transition-state theory on r2SCAN+rVV10 run on α-cristobalite SiO2(101) slab terminated by single silanols at a coverage of 4.9 nm⁻², methoxo(methyl)bis(methylcyclopentadienyl)hafnium adsorbed, surface cell area 1.63 nm², p = 10 Pa (remark: not checked against measurements) finished: log10 of the equilibrium fractional coverage by the intact molecule at 250 °C, ignoring reactions = -5.6
transition-state theory on optB88-vdW//r2SCAN+rVV10 run on clean Cu(111), reaction C12H28NSi* + H2 → SiMe2(nOct)(NMe2) + H* at a full inhibitor layer of (dimethylamino)dimethyl(octyl)silane (bound by SiMe2(nOct)(NMe2) → SiC12H28N* + ½ H2; 1.3 per nm²), surface cell area 1.48 nm², p = 10 Pa (remark: r2SCAN+rVV10 missed its lab check on layers' densities and losses; crowded by its periodic images) finished: lg(k_rev/s⁻¹), T = 250 °C = -1.4, lg of the reactive collision probability at the surface at 250 °C = -8.3
optB88-vdW//r2SCAN+rVV10 run on TiN(111), with a full layer of O in the places of the next N, and H on one O in three, carrying the product of O-H* + MoOCl4 → O-MoOCl3* + HCl, H2 adsorbed, 0.93 nm² cell (remark: not checked against measurements; the precursor's own reaction is doubtful) finished: molecular adsorption energy (negative if bound) = -0.12 eV
transition-state theory on rev-vdW-DF2//r2SCAN+rVV10 run on hydroxylated (0001) face of hexagonal wurtzite ZnO with OH in bridging positions at 5.6 groups per nm², MoCl5 adsorbed on a full inhibitor layer of (dimethylamino)trimethylsilane (bound by SiMe3(NMe2) + H* → SiC3H9* + C2H7N; 2.8 per nm²), surface cell area 1.44 nm², p = 10 Pa (remark: not checked against measurements; the polar slab has an unscreened field; with estimated vibrations) finished: log10 of the equilibrium fractional coverage by the intact molecule at 400 °C, ignoring reactions = -10.3